crystal & space group & system & functional & remark & result \\
\hline
Sn3S2Se & No. 71 & - & GGA-PBEsol & - & volume 24.5 Å³ per atom \\
Mo2RhPt & No. 25 & (100) plane strained biaxially by +1.6% & r²SCAN & doubtful & mean Fermi velocity 4.233 10⁵ m/s \\
PbSiGe2 & P3m1 & - & LDA & doubtful: it includes the strain energy of another functional's geometry & energy of formation 0.24 eV per atom \\
Si3CSn2 & P3m1 & +4.5% biaxial strain in the (0001) plane & r²SCAN & - & strain normal to the (0001) plane -1.567 % \\
Mn4CdO8 & No. 12 & - & GGA-PBE & doubtful & density of states within about 0.4 eV of the Fermi level 0.375 states/eV per atom; spin polarisation near the Fermi level 46.92 % \\
NbMoTe4 & - & nanosheet & MS2 & - & density of states within about 0.2 eV of the Fermi level 0.665 states/eV per atom \\
Zn7S4Se3 & No. 160 & - & Stillinger-Weber (force field) & - & volume 21.1 Å³ per atom \\
MgNiTi2O6 & R3 & - & r²SCAN & - & calculated band gap 2.44 eV \\
TiWIrCu & No. 99 & - & RPBE & - & energy of formation -0.08 eV per atom \\
GaAlPSb & No. 25 & - & GGA-PBEsol & - & lattice constant a 4.091 Å; lattice constant b 4.096 Å; lattice constant c 5.806 Å; density 4.257 g/cm³; mean distance to the nearest neighbour 2.462 Å; shortest distance from Sb to its first shell of neighbours 2.596 Å \\
HgZnSSe & No. 160 & at a pressure of 1 GPa & Stillinger-Weber (force field) & - & lowest optical phonon at the zone centre (negative if imaginary) 74.99 cm⁻¹ \\
MoSe2 & - & nanosheet, with the lattice vectors of MoS2 & HSE & - & ionization potential 5.56 eV \\